formula; symmetry; system; method; remark; Q_Bader(Si), q = +4 [e]
MgZnSe2; P-4m2; interstitial Si, an ordered alloy; r²SCAN+rVV10; the guest may have taken a host atom's site; 2.15